Computed values

DFT (PBE) run on Cu2In2STeSe2 (space group C2) finished: density = 5.431 g cm⁻³, average distance from each atom to its closest neighbor = 2.444 angstrom, a = 13.21 angstrom, lattice parameter b = 5.908 angstrom, c = 5.894 angstrom, conventional unit cell angle β = 116.3 °
DFT (PBE) run on intermetallic Sr3Ca5 (space group I4/mmm) finished: density = 2.059 g cm⁻³, average distance from each atom to its closest neighbor = 4.036 angstrom, a = 8.111 angstrom, c = 11.36 angstrom, average distance from Sr to its 12 nearest neighbors = 4.042 angstrom, average distance from Ca to its 12 nearest neighbors = 4.042 angstrom
DFT (PBEsol) run on InTaO4 (space group Cmcm) finished: density = 6.738 g cm⁻³, average distance from each atom to its closest neighbor = 1.885 angstrom, a = 5.994 angstrom, lattice parameter b = 8.854 angstrom, c = 6.683 angstrom, average distance from Ta to its 4 nearest neighbors = 1.851 angstrom
DFT (PBEsol) run on Ag2InGaTe4 (silver indium gallium telluride) (space group I-4) finished: density = 6.021 g cm⁻³, average distance from each atom to its closest neighbor = 2.688 angstrom, a = 6.346 angstrom, c = 12.47 angstrom, average distance from In to its 4 nearest neighbors = 2.807 angstrom, average distance from Ga to its 4 nearest neighbors = 2.642 angstrom
DFT (PBEsol) run on CsKS3 (space group Cmc21) finished: density = 3.016 g cm⁻³, average distance from each atom to its closest neighbor = 2.559 angstrom, a = 7.629 angstrom, lattice parameter b = 10.09 angstrom, c = 7.670 angstrom, average distance from K to its 9 nearest neighbors = 3.412 angstrom
DFT (PBEsol) run on Ca3MgCdO5 (calcium magnesium cadmium oxide) (space group Imm2) finished: density = 4.413 g cm⁻³, average distance from each atom to its closest neighbor = 2.284 angstrom, a = 3.283 angstrom, lattice parameter b = 4.686 angstrom, c = 16.48 angstrom, average distance from Mg to its 6 nearest neighbors = 2.252 angstrom
DFT (PBEsol) run on NaLiGa2S4 (sodium lithium gallium sulfide) (space group I-4) finished: density = 2.848 g cm⁻³, average distance from each atom to its closest neighbor = 2.370 angstrom, average distance from Na to its 4 nearest neighbors = 2.686 angstrom, average distance from Li to its 4 nearest neighbors = 2.516 angstrom
DFT (PBEsol) run on Ti2FeNi3O8 (titanium iron nickel oxide) (space group C2/m) finished: density = 5.313 g cm⁻³, average distance from each atom to its closest neighbor = 1.934 angstrom, a = 10.06 angstrom, lattice parameter b = 5.872 angstrom, c = 5.669 angstrom, conventional unit cell angle β = 121.8 °
r2SCAN meta-GGA run on LaThW2B8 (lanthanum thorium tungsten boride) (space group Amm2) finished: density = 9.957 g cm⁻³, average distance from each atom to its closest neighbor = 2.060 angstrom, a = 3.747 angstrom, lattice parameter b = 7.557 angstrom, c = 9.718 angstrom, average distance from Th to its 18 nearest neighbors = 2.923 angstrom
PBE+D3(BJ) run on SbI3F8 (space group P-1) finished: density = 4.046 g cm⁻³, average distance from each atom to its closest neighbor = 2.014 angstrom, a = 5.913 angstrom, lattice parameter b = 6.373 angstrom, c = 7.264 angstrom, avg. NN distance (F) = 1.930 angstrom
rVV10 run on PbGeSe2 (space group P21/m) finished: density = 6.517 g cm⁻³, average distance from each atom to its closest neighbor = 2.855 angstrom, a = 4.400 angstrom, lattice parameter b = 4.198 angstrom, c = 12.08 angstrom, conventional unit cell angle β = 90.54 °
r2SCAN meta-GGA run on Sn2SiGeO8 (space group P1) finished: density = 3.874 g cm⁻³, average distance from each atom to its closest neighbor = 1.759 angstrom, a = 4.959 angstrom, lattice parameter b = 5.234 angstrom, c = 7.709 angstrom, average distance from Si to its 4 nearest neighbors = 1.624 angstrom
DFT (PBEsol) run on intermetallic LiMg7 (space group Im-3m) finished: density = 1.679 g cm⁻³, average distance from each atom to its closest neighbor = 3.052 angstrom, a = 7.049 angstrom, average distance from Li to its 8 nearest neighbors = 3.052 angstrom, average distance from Mg to its 8 nearest neighbors = 3.052 angstrom
r2SCAN meta-GGA run on InGaAl3Sb5 (indium gallium aluminum antimonide) (space group Cm) finished: density = 4.767 g cm⁻³, average distance from each atom to its closest neighbor = 2.683 angstrom, a = 22.94 angstrom, lattice parameter b = 4.417 angstrom, c = 6.246 angstrom, conventional unit cell angle β = 105.8 °
DFT (PBE) run on BeAl2O4 (beryllium aluminum oxide) (space group P2_1/m) finished: density = 2.847 g cm⁻³, average distance from each atom to its closest neighbor = 1.717 angstrom, a = 7.544 angstrom, lattice parameter b = 2.958 angstrom, c = 7.581 angstrom, conventional unit cell angle β = 118.9 ° [experiment: BeAl2O4 (chrysoberyl, orthorhombic, Pnma): density = 3.6997 g/cm³ (X-ray)]
r2SCAN meta-GGA run on KTlAg6Se4 (potassium thallium silver selenide) (space group Cm) finished: density = 6.934 g cm⁻³, average distance from each atom to its closest neighbor = 2.749 angstrom, a = 16.51 angstrom, lattice parameter b = 4.348 angstrom, c = 8.877 angstrom, conventional unit cell angle β = 115.0 °